SnFrBr₃ (Pm3̄m, No. 221)
functional: r²SCAN+rVV10
electron density of states mass: 0.76 m_e
effective density of conduction states at 300 K: 1.7e+19 per cm³
distance to the next conduction band: 0.00 eV
hole mass: 0.057 m_e
hole density of states mass: 0.050 m_e
effective density of valence states at 300 K: 2.8e+17 per cm³

Rb2NaGaAs2 (Ibam)
functional: r²SCAN+rVV10
electron density of states mass: 0.15 m_e
effective density of conduction states at 300 K: 1.5e+18 per cm³
distance to the next conduction band: 0.39 eV
hole mass: 1.4 m_e
hole density of states mass: 3.7 m_e
effective density of valence states at 300 K: 1.8e+20 per cm³

YBaSe₂F (P4/mmm, No. 123)
functional: r²SCAN+rVV10
electron density of states mass: 0.47 m_e
effective density of conduction states at 300 K: 8.1e+18 per cm³
distance to the next conduction band: 0.32 eV
hole mass: 0.51 m_e
hole density of states mass: 0.62 m_e
effective density of valence states at 300 K: 1.2e+19 per cm³

ZnMnTiP₃O₁₂ (Cc, No. 9)
functional: r²SCAN+U
electron density of states mass: 2.9 m_e
effective density of conduction states at 300 K: 1.3e+20 per cm³
distance to the next conduction band of its spin: 0.33 eV
distance to the conduction bottom of the other spin: 0.98 eV
hole mass: 3.2 m_e
hole density of states mass: 2.2 m_e

NpPr₂O₆ (Pnnm, No. 58)
functional: DFT (r2SCAN)
electron density of states mass: 7.2 m_e
effective density of conduction states at 300 K: 4.8e+20 per cm³
distance to the next conduction band of its spin: 0.00 eV
distance to the conduction bottom of the other spin: 0.06 eV
hole density of states mass: 21 m_e
effective density of valence states at 300 K: 2.3e+21 per cm³

RbTlCdO2 (C2/m)
functional: r²SCAN+rVV10
electron density of states mass: 0.82 m_e
effective density of conduction states at 300 K: 1.9e+19 per cm³
distance to the next conduction band: 0.89 eV
hole mass: 2.3 m_e
hole density of states mass: 4.6 m_e
effective density of valence states at 300 K: 2.5e+20 per cm³

V₄O₇F₅ (P1, No. 1)
functional: r²SCAN+U
electron density of states mass: 5.8 m_e
effective density of conduction states at 300 K: 3.5e+20 per cm³
distance to the next conduction band of its spin: 0.12 eV
hole mass: 38 m_e
hole density of states mass: 20 m_e
effective density of valence states at 300 K: 2.2e+21 per cm³

gamma-copper monoiodide
functional: r²SCAN+rVV10
electron density of states mass: 0.18 m_e
effective density of conduction states at 300 K: 2e+18 per cm³
distance to the next conduction band: 3.34 eV
hole mass: 0.79 m_e
hole density of states mass: 2.2 m_e
effective density of valence states at 300 K: 8e+19 per cm³
observed: hole mass 1.4 m_e (from emission band temperature shift, exciton-electron collision emission)